DFT results

Crystal	Case	Method	Remark	lg(r_net / s⁻¹) per site, competing pathways excluded, T = 150 °C	lg(r_net / s⁻¹) per site, competing pathways excluded, T = 250 °C	lg(r_net / s⁻¹) per site, competing pathways excluded, T = 350 °C
amorphous HfO2 with 6.7 OH per nm²	reaction [C6H6N]* + InMe3 → Me* + [C6H6N]InMe2 (InMe3 = trimethylindium) at a full inhibitor layer of aniline (bound by aniline + OH* → C6H6N* + H2O; 4.2 per nm²), 1.19 nm² cell, gas at 10 Pa	transition-state theory on optB88-vdW//r²SCAN+rVV10	not checked against measurements; one patch of a glass that a learned potential made; with estimated vibrations	-15.6	-13.2	-11.6